According to DFT-r2SCAN, BaCu₃Ga₂ (Cmcm, #63) has a density of 7.03 g/cc, a decomposition energy ΔE_d (compound minus competing phases) of 42 meV atom⁻¹, a cohesive energy per atom of 3.48 eV/atom and a N(E_F) of 0.44 per eV per atom.
At the DFT-HSE06 level, CaHfN₂ (R3̄m, #166) shows a V/N of 13 A^3/atom.
At the DFT-r2SCAN level, BaAlO(BO₃) (P2₁/c, #14) shows a density of 4.39 g/cc, a decomposition energy ΔE_d (compound minus competing phases) of 54 meV atom⁻¹ and a cohesive energy per atom of 6.35 eV/atom.
At the DFT-HSE06 level, zinc titanium nitride (R3̄m, #166) shows a calculated smallest valence-to-conduction band separation at the same k-point of 2.29 eV.
At the a hydrogen-like model (on r²SCAN+rVV10's band mass) level, the phosphorus interstitial (Pᵢ) in ordered In₀.₇₅Ga₀.₂₅Sb (I4̄2m, #121) (remark: a hydrogen-like estimate) shows a defect donor level below the conduction band edge of 0.00 eV and a distance of the deepest charge transition level from the closer band edge of 0.00 eV.
According to DFT-HSE06, ordered Ba₁.₇₅Ca₀.₂₅NbVO₆ (P1, #1) has a net magnetic moment μ of 0.0 μB/atom.
At the DFT-r2SCAN level, ordered In₀.₅Ga₀.₅Sb (I4̄2d, #122) shows a ΔE_f of -0.2 eV/atom.
According to DFT-r2SCAN, Ta4Nb2C5 (C2/m) has a compression modulus of 272 GPa.